Calculated properties

Calculations on the reaction [C2H6N]* + WF6 → F* + [C2H6N]WF5 at a full inhibitor layer of bis(dimethylamino)dimethylsilane (bound by SiMe2(NMe2)2 → SiC4H12N* + C2H6N*; 1.3 per nm²) on bare W(110) (1.48 nm² cell) with optB88-vdW//r²SCAN+rVV10 (remark: not checked against measurements; a lower path may exist; an unconfirmed saddle; other bonds change too) yield an E_TS − E(separated reactants) of -0.31 eV and an activation barrier relative to the adsorbed state of 0.30 eV.

Calculations on the reaction HfCl4 → HfCl3* + Cl* at a full inhibitor layer of FC6H4NH2 (bound by FC6H4NH2 + OH* → C6H5NF* + H2O; 3.3 per nm²), less one molecule per cell, on a-HfO₂ with a surface OH coverage of 6.7 per nm² (1.19 nm² cell) with r²SCAN+rVV10 (remark: not checked against measurements; one patch of a glass that a learned potential made) yield an E_TS − E(separated reactants) of -1.54 eV, an activation barrier relative to the adsorbed state of 1.23 eV, a ΔE_TS = E_TS(with inhibitor) − E_TS(without inhibitor), best site on each surface of 0.73 eV and an E(adsorbed products) − E(separated reactants) of -1.89 eV.

Calculations on the reaction HfCl4 → HfCl3* + Cl* at a full inhibitor layer of butyltrihydroxysilane (bound by Si(nBu)(OH)3 → SiC4H11O3* + ½ H2; 5.4 per nm²) on bare Cu(111) (1.48 nm² cell) with r²SCAN+rVV10 (remark: not checked against measurements; from a constrained structure, not a true saddle; includes a rearrangement of the surface; the reference layer relaxed to a lower form; the top may be a constrained point on the way into the layer) yield an E_TS − E(separated reactants) of 1.04 eV and a ΔE_TS = E_TS(with inhibitor) − E_TS(without inhibitor), best site on each surface of 2.15 eV.

Calculations on the reaction [C6H6N]* + Si2Cl6 → Cl* + [C6H6N]Si(SiCl3)Cl2 at a full inhibitor layer of aniline (bound by aniline → C6H6N* + ½ H2; 4.5 per nm²) on TiN(100) (clean surface) (1.78 nm² cell) with r²SCAN+rVV10 (remark: not checked against measurements; a higher saddle may lie on the way) yield an E_TS − E(separated reactants) of 2.14 eV.